| Compound | Space group | Functional | Result |
|---|---|---|---|
| SrTcBr6 | C2/m | r2SCAN+rVV10 | field gradient Vzz (Sr) -5.42 ×10²¹ V/m²; field gradient's asymmetry (Sr) 0.31; quadrupole coupling size (Sr) 39.9 MHz; highest NQR line (Sr) 6.60 MHz; field gradient Vzz (Tc) -0.73 ×10²¹ V/m²; field gradient's asymmetry (Tc) 0.92 |
| RbAu(SeO4)2 | P-1 | r²SCAN | distance to the next valence band 0.26 eV |
| Eu2B5O9(OH)·H2O | P1 | r²SCAN | electron density of states mass 0.37 m_e; effective density of conduction states at 300 K 5.6e+18 per cm³; distance to the next conduction band of its spin 1.06 eV; distance to the conduction bottom of the other spin 0.18 eV; distance to the next valence band of its spin 0.00 eV |
| NpRu2 | Fd-3m | r²SCAN | bulk modulus 168 GPa |